Calculated properties

Within SCAN+rVV10, CsCaSbBr6 in P312 is found to have a CBM effective mass of 1.24 m_e. A sheet of GaAlSeS in P3m1 (2 layers) was studied in rVV10, where its CBM effective mass equals 0.51 m_e. Sr<sub>3</sub>As<sub>2</sub> in No. 71 was studied in r2SCAN+SOC, where its CBM effective mass equals 0.19 m_e. KLi<sub>2</sub>ScSb<sub>2</sub> in No. 12 was studied in r2SCAN (remark: doubtful), where its CBM effective mass equals 0.91 m_e. Within r2SCAN, NaZnAsO4 in I-4 is found to have a CBM effective mass of 0.43 m_e. Ag4MoWO8 in F-43m was studied in SCAN+rVV10, where its CBM effective mass equals 0.66 m_e. Ba<sub>2</sub>CaMgGe<sub>2</sub> in No. 26 was studied in r2SCAN, where its CBM effective mass equals 0.38 m_e. Within HSE06, GeSnSiC3 in P1 is found to have a CBM effective mass of 0.30 m_e.